{"compound": "PbZnP2", "space_group": "I-42d, #122", "method": "GAM", "K_0 [GPa]": 52}
{"compound": "PbSi2", "space_group": "P2/m, #10", "system": "at the lattice parameters of SnSi2", "method": "r2SCAN", "density of states within about 0.4 eV of the Fermi energy [states/eV per atom]": 0.138}
{"compound": "TiAg2", "space_group": "P6/mmm", "method": "r2SCAN", "volume per atom [Å3/atom]": 17.0}
{"compound": "ordered Zn0.5Cd0.5Se", "space_group": "Cmmm, #65", "method": "SevenNet-0 (machine-learned potential)", "highest Gamma-point phonon wavenumber of the calculated cell [cm-1]": 203.2, "CdSe–ZnSe mixing energy (P42/mnm endmembers as reference) [meV atom⁻¹]": 7.089}